Simulation summary

Q: What does r2SCAN+rVV10 give for Sc2CuGa8(100) (space group P4/mmm)?
A: The surface formation energy is 1.16 J/m2.

Task: estimate the r2SCAN+rVV10 result for InSnTe2(10-14) (space group R-3m).
Answer: surface formation energy 0.36 J/m2

Q: What does r2SCAN+rVV10 give for the (001) surface of RbPbBr3 (space group Pnma)?
A: The surface formation energy is 0.22 J/m2.

Task: estimate the LDA result for ordered Hg0.25Zn0.75Se(210) (space group P-43m).
Answer: surface formation energy 0.58 J/m2

Task: estimate the r²SCAN result for Mg13In3(101) (space group Amm2).
Answer: surface formation energy 0.63 J/m2

Task: estimate the r²SCAN result for HfVP(101) (space group Pnma).
Answer: surface formation energy 2.37 J/m2

Q: What does r2SCAN+rVV10 give for ordered CuAlTe0.5S1.5(001) (space group C2)?
A: The surface formation energy is 0.60 J/m2.

Q: What does r²SCAN give for Ta3W13(321) (space group Pm-3m)?
A: The surface formation energy is 3.78 J/m2.

Task: estimate the r²SCAN result for hcp hafnium metal(11-20) (space group P63/mmc).
Answer: surface formation energy 1.99 J/m2

Task: estimate the r²SCAN result for Ti3Se3S(10-10) (space group P63/m).
Answer: surface formation energy 0.81 J/m2

Q: What does r²SCAN give for LiPd2Al(210) (space group Fm-3m)?
A: The surface formation energy is 1.50 J/m2.

Q: What does r²SCAN give for kappa-Hf9W4B(11-20)?
A: The surface formation energy is 2.50 J/m2.

Q: What does r2SCAN+rVV10 give for CdSnGeAsP(001) (space group P1)?
A: The surface formation energy is 0.73 J/m2.

Q: What does r²SCAN give for HoMgCd(20-21) (space group P-62m)?
A: The surface formation energy is 1.08 J/m2.

Task: estimate the r2SCAN+rVV10 result for the (100) surface of SrZnSnSe4 (space group Fdd2).
Answer: surface formation energy 0.54 J/m2

Task: estimate the r2SCAN+rVV10 result for La2ZnO4(001) (space group Cmce).
Answer: surface formation energy 1.20 J/m2